Simulation summary

compound	system	theory	remark	share of the named motion in the band [%]
hydroxylated α-Al₂O₃(0001) slab bearing 15.3 bridging OH per square nanometer of surface	band of the Hf-O stretch of OH bonded to Hf (mixed with the motion of the slab's own bonds; 3 modes per cell) at the reacting site before the step O-H* + O-Hf(OH)3* → (O)2Hf(OH)2* + H2O (earlier: HfCl4 binds at O-H and loses Cl as HCl, then H2O replaces the grafted group's Cl with OH, releasing HCl (three times)), computational cell 1.4 nm² in area	r²SCAN+rVV10	less sure, as it couples to atoms that were held	29
alpha-cristobalite SiO₂ (101) surface carrying 4.9 × 10¹⁴ single silanols/cm²	band of the skeletal bend at N bonded to two C and Mo (mixed with the Mo-N stretch of N bonded to two C and Mo; one mode per cell) at the reacting site after the step O-H* + Mo(NtBu)2(NMe2)2 → O-Mo(NtBu)2(NMe2)* + HNMe2, computational cell 1.6 nm² in area	r²SCAN+rVV10	the product may have lower forms	31
clean Si(001)-2×1	band of the wag of GeH2 bonded to two Ge (one mode per cell) at the reacting site after the step Ge2H6(g) → Ge2H5* + H* (at neighbouring atoms of two dimers in one row (bare Si and bare Ge)), 2.4 nm² cell	r²SCAN+rVV10	the product may have lower forms	75
InGaZnO₄ (amorphous, surface OH: 6.9 nm⁻²)	band of the bend of OH bonded to Al and In (the lower in wavenumber of 2 such; 2 modes per cell) at the reacting site after the step O-H* + AlMe3 → O-AlMe2* + CH4, computational cell 1.2 nm² in area	r²SCAN+rVV10	one small patch, and a learned potential made the glass; the product may have lower forms; less sure, as it couples to atoms that were held	20
bare ruthenium (0001) substrate	band of the antisymmetric stretch of H bonded to Ru and Si (mixed with the symmetric stretch of H bonded to Ru and Si; bend of SiH bonded to three Ru; one mode per cell) at the reacting site before the step Cl* + SiH3* → SiH3Cl (earlier: SiH3Cl dissociates at its bond to Cl), computational cell 1.0 nm² in area	r²SCAN+rVV10	-	51
bare iridium (111) substrate	band of the skeletal bend at N bonded to two C and two Ir (mixed with the skeletal bend at Ir bonded to 9 Ir and N; antisymmetric Ir-N stretch of N bonded to two C and two Ir; the 2nd highest in wavenumber of 3 such; one mode per cell) at the reacting site after the step Ti(NMe2)4 → Ti(NMe2)3* + NMe2*, computational cell 1.0 nm² in area	r²SCAN+rVV10	the product may have lower forms	52
bare rhodium (111) substrate	band of the rock of CH3 bonded to C (mixed with the twist of CH2 bonded to C and two Rh; the 3rd highest in wavenumber of 3 such; one mode per cell) at the reacting site before the step Et* + H* → C2H6 (earlier: C2H6 dissociates at a bond to H), computational cell 1.0 nm² in area	r²SCAN+rVV10	-	47
(0001)-oriented β-Si₃N₄ with 6.0 NH₂ and 6.0 NH surface species per nm²	band of the bend of NH bonded to two Si (mixed with the rock of NH2 bonded to Si; the lower in wavenumber of 2 such; one mode per cell) at the reacting site before the step N-MoF5* + NH3 → N-MoF4(NH2)* + HF (earlier: MoF6 binds at N-H and loses F as HF; one surface proton had also moved), computational cell 1.5 nm² in area	r²SCAN+rVV10	-	44
Mo(110) bearing 0.5 ML O at threefold hollow sites in a (2×1) arrangement	band of the in-plane vibration of H bonded to three Mo (the lower in wavenumber of 2 such; one mode per cell) at the reacting site after the step N2H4 → NHNH2* + H* (N2H4 dissociates at a bond to H), computational cell 1.1 nm² in area	r²SCAN+rVV10	the product may have lower forms	78
Ge(100)-(2×1) surface made up of H–Ge–Ge–OH dimers with all OH groups on one side of the row	band of the Mo-Cl stretch of Cl bonded to Mo (mixed with the skeletal bend at Mo bonded to Cl and three O; one mode per cell) at the reacting site after the step O-H* + MoO2Cl2 → O-MoO2Cl* + HCl, computational cell 1.3 nm² in area	r²SCAN+rVV10	the product may have lower forms	64